Within transition-state theory on optB88-vdW//r²SCAN+rVV10, the reaction SiHCl3 → SiCl3* + H* on dehydrated amorphous SiO2 with 1.4 free OH groups per nm² and strained, exposed Si atoms (lateral cell area 1.45 nm², under 10 Pa of gas) (remark: r2SCAN+rVV10 missed its lab check on sticking probabilities; one patch of a glass that a learned potential made; the product can fall back, so it assumes a further step that takes 1 s; the slab has a lower form) is found to have a log10 of the net rate per site in s⁻¹, ignoring competing reactions (150 °C) of -2.1, a log10 of the net rate per site in s⁻¹, ignoring competing reactions (250 °C) of -1.8, a log10 of the net rate per site in s⁻¹, ignoring competing reactions (350 °C) of -1.5 and a log10 of the net rate per site in s⁻¹, ignoring competing reactions (450 °C) of -2.3.
The reaction [C4H12NSi]* + Ru(tmm)(CO)3 → [C4H12NSi]Ru(tmm)(CO)2* + CO (Ru(tmm)(CO)3 = tricarbonyl(trimethylenemethane)ruthenium) at a full inhibitor layer of bis(dimethylamino)dimethylsilane (bound by SiMe2(NMe2)2 + H* → SiC4H12N* + C2H7N; 1.9 per nm²), less one molecule per cell, on disordered RuO2/Ru(0001) with 3.8 OH nm⁻², a stand-in for ruthenium's native oxide (lateral cell area 1.57 nm², under 10 Pa of gas) was studied in transition-state theory on r²SCAN+rVV10 (remark: not checked against measurements; an unconfirmed saddle; one patch of a glass that a learned potential made; the separated products may be too high; with estimated vibrations), where its log10 of the net rate per site in s⁻¹, ignoring competing reactions (150 °C) equals -15.4, its log10 of the net rate per site in s⁻¹, ignoring competing reactions (250 °C) equals -12.7 and its log10 of the net rate per site in s⁻¹, ignoring competing reactions (350 °C) equals -10.8.
The reaction Hf(NMe2)4 → Hf(NMe2)3* + NMe2* (Hf(NMe2)4 = tetrakis(dimethylamido)hafnium) at a full inhibitor layer of acetic acid (bound by AcOH + OH* → C2H3O2* + H2O; 5.6 per nm²) on Cu2O(100) with 5.6 bridging OH/nm² (model of native copper oxide) (lateral cell area 1.43 nm², under 10 Pa of gas) was studied in transition-state theory on optB88-vdW//r²SCAN+rVV10 (remark: not checked against measurements; a surface atom is drawn up, over an unknown barrier; from a constrained structure, not a true saddle; in the adsorbed product the ligand only bridges to the surface; its electronic state is in doubt; the product can fall back, so it assumes a further step that takes 1 s; with estimated vibrations), where its log10 of the net rate per site in s⁻¹, ignoring competing reactions (150 °C) equals -36.0, its log10 of the net rate per site in s⁻¹, ignoring competing reactions (250 °C) equals -32.9 and its log10 of the net rate per site in s⁻¹, ignoring competing reactions (350 °C) equals -30.7.
Within transition-state theory on rev-vdW-DF2//r²SCAN+rVV10, the reaction O-H* + HfCp(NMe2)3 → O-Hf(C5H5)(NMe2)2* + HNMe2 (HfCp(NMe2)3 = (cyclopentadienyl)tris(dimethylamido)hafnium) at a full inhibitor layer of hexafluoroacetylacetone (enol) (bound by Hhfac + OH* → C5HO2F6* + H2O; 2.5 per nm²), less one molecule per cell, on OH-terminated amorphous HfO2 (6.7 OH nm⁻²) (lateral cell area 1.19 nm², under 10 Pa of gas) (remark: not checked against measurements; from a constrained structure, not a true saddle; one patch of a glass that a learned potential made; the reference layer relaxed to a lower form; with estimated vibrations) is found to have a log10 of the net rate per site in s⁻¹, ignoring competing reactions (150 °C) of -11.5, a log10 of the net rate per site in s⁻¹, ignoring competing reactions (250 °C) of -10.7 and a log10 of the net rate per site in s⁻¹, ignoring competing reactions (350 °C) of -10.1.
The reaction N-H* + Ru(dmpd)2 → N-Ru(dmpd)* + Hdmpd (Ru(dmpd)2 = bis(2,4-dimethylpentadienyl)ruthenium) at a full inhibitor layer of acetic acid (bound by AcOH + NH2* → C2H3O2* + NH3; 4.3 per nm²) on amorphous Si3N4 surface with 4.3 NH2 nm⁻² and 4.3 NH nm⁻² (lateral cell area 1.16 nm², under 10 Pa of gas) was studied in transition-state theory on r²SCAN+rVV10 (remark: not checked against measurements; a higher saddle may lie on the way; a spectator ligand has slipped on or left its metal; its edge-sharing tetrahedra may be unusually reactive; one patch of a glass that a learned potential made; the slab has a lower form; with estimated vibrations), where its log10 of the net rate per site in s⁻¹, ignoring competing reactions (150 °C) equals -33.5, its log10 of the net rate per site in s⁻¹, ignoring competing reactions (250 °C) equals -27.5 and its log10 of the net rate per site in s⁻¹, ignoring competing reactions (350 °C) equals -23.4.
Within transition-state theory on r²SCAN+rVV10, the reaction RuO4 → RuO3* + O* at a full inhibitor layer of aniline (bound by aniline → C6H6N* + ½ H2; 1.9 per nm²) on bare Ru(0001) slab (lateral cell area 1.57 nm², under 10 Pa of gas) (remark: not checked against measurements; an upper limit; with estimated vibrations) is found to have a log10 of the net rate per site in s⁻¹, ignoring competing reactions (150 °C) of 4.3, a log10 of the net rate per site in s⁻¹, ignoring competing reactions (250 °C) of 4.3 and a log10 of the net rate per site in s⁻¹, ignoring competing reactions (350 °C) of 4.2.
The reaction MoCl5 → MoCl4* + Cl* at a full inhibitor layer of diethyl sulfide (bound by Et2S → C2H5S* + C2H5*; 2.7 per nm²), less one molecule per cell, on bare W(110) slab (lateral cell area 1.48 nm², under 10 Pa of gas) was studied in transition-state theory on r²SCAN+rVV10 (remark: not checked against measurements; no saddle was found; the inhibitors move aside, over an unknown barrier; the product can fall back, so it assumes a further step that takes 1 s; the products lie above the transition state; with estimated vibrations), where its log10 of the net rate per site in s⁻¹, ignoring competing reactions (250 °C) equals -4.1, its log10 of the net rate per site in s⁻¹, ignoring competing reactions (400 °C) equals -3.2 and its log10 of the net rate per site in s⁻¹, ignoring competing reactions (550 °C) equals -2.6.
The reaction HfCl4 → HfCl3* + Cl* at a full inhibitor layer of (dimethylamino)trimethylsilane (bound by SiMe3(NMe2) → SiC5H14N* + ½ H2; 2.0 per nm²), less one molecule per cell, on bare Cu(100) slab (lateral cell area 1.01 nm², under 10 Pa of gas) was studied in transition-state theory on optB88-vdW//r²SCAN+rVV10 (remark: not checked against measurements; the product can fall back, so it assumes a further step that takes 1 s; with estimated vibrations), where its log10 of the net rate per site in s⁻¹, ignoring competing reactions (150 °C) equals -2.9, its log10 of the net rate per site in s⁻¹, ignoring competing reactions (250 °C) equals -2.2 and its log10 of the net rate per site in s⁻¹, ignoring competing reactions (350 °C) equals -2.8.
Within transition-state theory on r²SCAN+rVV10, the reaction Si-H* + Ru(chd)(CO)3 → Si-Ru(CO)3(chd·H)* (Ru(chd)(CO)3 = tricarbonyl(1,3-cyclohexadiene)ruthenium) on Si(100)-(2×1), with one H on each dimer atom (1.18 nm² cell, gas at 10 Pa) (remark: this method missed its lab check on sticking probabilities; the product can fall back, so it assumes a further step that takes 1 s; the saddle may be that of another motion; with estimated vibrations) is found to have a log10 of the net rate per site in s⁻¹, ignoring competing reactions (150 °C) of -11.1, a log10 of the net rate per site in s⁻¹, ignoring competing reactions (250 °C) of -11.5, a log10 of the net rate per site in s⁻¹, ignoring competing reactions (350 °C) of -11.8 and a log10 of the net rate per site in s⁻¹, ignoring competing reactions (450 °C) of -12.0.
The reaction Mo(cht)(CO)3 → Mo(cht)(CO)2* + CO (Mo(cht)(CO)3 = tricarbonyl(cycloheptatriene)molybdenum) at a full inhibitor layer of ethanol (bound by EtOH + OH* → C2H5O* + H2O; 5.4 per nm²) on OH-terminated amorphous Al2O3 (7.2 OH nm⁻²) (lateral cell area 1.11 nm², under 10 Pa of gas) was studied in transition-state theory on r²SCAN+rVV10 (remark: not checked against measurements; from a constrained structure, not a true saddle; one patch of a glass that a learned potential made; the final products' energy is unknown; the slab has a lower form; with estimated vibrations), where its log10 of the net rate per site in s⁻¹, ignoring competing reactions (150 °C) equals -57.6, its log10 of the net rate per site in s⁻¹, ignoring competing reactions (250 °C) equals -47.0 and its log10 of the net rate per site in s⁻¹, ignoring competing reactions (350 °C) equals -39.8.
The reaction aniline → aniline* (which only swaps a proton with the surface) on OH-terminated amorphous TiO2 (4.1 OH nm⁻²) (lateral cell area 1.46 nm², under 10 Pa of gas) was studied in transition-state theory on ωB97M-V//r²SCAN+rVV10 (remark: r2SCAN+rVV10 missed its lab check on sticking probabilities; one patch of a glass that a learned potential made; other bonds change too; the product can fall back, so it assumes a further step that takes 1 s; the saddle may be that of another motion; the step only swaps a proton, and leaves the molecule whole; with estimated vibrations), where its log10 of the net rate per site in s⁻¹, ignoring competing reactions (150 °C) equals -2.6, its log10 of the net rate per site in s⁻¹, ignoring competing reactions (250 °C) equals -2.5, its log10 of the net rate per site in s⁻¹, ignoring competing reactions (350 °C) equals -4.3 and its log10 of the net rate per site in s⁻¹, ignoring competing reactions (450 °C) equals -5.6.
Within transition-state theory on rev-vdW-DF2//r²SCAN+rVV10, the reaction O-H* + MoO2Cl2 → O-MoO2Cl* + HCl at a full inhibitor layer of acetylacetone (enol) (bound by Hacac + OH* → C5H7O2* + H2O; 3.0 per nm²) on m-ZrO2(-111) hydroxylated with 4.5 bridging OH nm⁻² (lateral cell area 1.33 nm², under 10 Pa of gas) (remark: not checked against measurements; with estimated vibrations) is found to have a log10 of the net rate per site in s⁻¹, ignoring competing reactions (250 °C) of -7.2, a log10 of the net rate per site in s⁻¹, ignoring competing reactions (400 °C) of -6.0 and a log10 of the net rate per site in s⁻¹, ignoring competing reactions (550 °C) of -5.1.
The reaction [C4H9S]* + MoO2Cl2 → Cl* + [C4H9S]MoO2Cl at a full inhibitor layer of butanethiol (bound by BuSH → C4H9S* + H*; 5.1 per nm²) on clean C54-TiSi2(001) surface (lateral cell area 1.57 nm², under 10 Pa of gas) was studied in transition-state theory on rev-vdW-DF2//r²SCAN+rVV10 (remark: not checked against measurements; from a constrained structure, not a true saddle; the slab has a lower form; the true top may be higher; with estimated vibrations), where its log10 of the net rate per site in s⁻¹, ignoring competing reactions (250 °C) equals -8.3, its log10 of the net rate per site in s⁻¹, ignoring competing reactions (400 °C) equals -7.0 and its log10 of the net rate per site in s⁻¹, ignoring competing reactions (550 °C) equals -6.1.
The reaction MoO2Cl2 → MoO2Cl* + Cl* at a full inhibitor layer of trimethoxy(propyl)silane (bound by Si(nPr)(OMe)3 → SiC6H15O3* + ½ H2; 1.8 per nm²), less one molecule per cell, on bare Pt(111) slab (lateral cell area 1.67 nm², under 10 Pa of gas) was studied in transition-state theory on rev-vdW-DF2//r²SCAN+rVV10 (remark: not checked against measurements; an unconfirmed saddle; the product can fall back, so it assumes a further step that takes 1 s; with estimated vibrations), where its log10 of the net rate per site in s⁻¹, ignoring competing reactions (250 °C) equals 3.2, its log10 of the net rate per site in s⁻¹, ignoring competing reactions (400 °C) equals 0.2 and its log10 of the net rate per site in s⁻¹, ignoring competing reactions (550 °C) equals -2.2.
The reaction O-H* + HfCl4 → O-HfCl3* + HCl on a-Si2N2O surface with 1.7 NH2 nm⁻², 3.4 OH nm⁻² and 3.4 NH nm⁻² (lateral cell area 1.18 nm², under 10 Pa of gas) was studied in transition-state theory on rev-vdW-DF2//r²SCAN+rVV10 (remark: this method missed its lab check on sticking probabilities; includes a surface proton's move; its edge-sharing tetrahedra may be unusually reactive; one patch of a glass that a learned potential made; the adsorbed by-product has given its proton to another atom; the saddle may be that of another motion; the slab has a lower form), where its log10 of the net rate per site in s⁻¹, ignoring competing reactions (150 °C) equals 1.4, its log10 of the net rate per site in s⁻¹, ignoring competing reactions (250 °C) equals 3.6, its log10 of the net rate per site in s⁻¹, ignoring competing reactions (350 °C) equals 3.7 and its log10 of the net rate per site in s⁻¹, ignoring competing reactions (450 °C) equals 3.2.
The reaction O-H* + HfCl4 → O-HfCl3* + HCl on amorphous WO3 with 4.1 OH per nm² (a model of tungsten's native oxide) (1.46 nm² cell, gas at 10 Pa) was studied in transition-state theory on HSE06-D3(BJ)//r²SCAN+rVV10 (remark: r2SCAN+rVV10 missed its lab check on sticking probabilities; one patch of a glass that a learned potential made), where its log10 of the net rate per site in s⁻¹, ignoring competing reactions (150 °C) equals 4.2, its log10 of the net rate per site in s⁻¹, ignoring competing reactions (250 °C) equals 4.1, its log10 of the net rate per site in s⁻¹, ignoring competing reactions (350 °C) equals 4.1 and its log10 of the net rate per site in s⁻¹, ignoring competing reactions (450 °C) equals 4.0.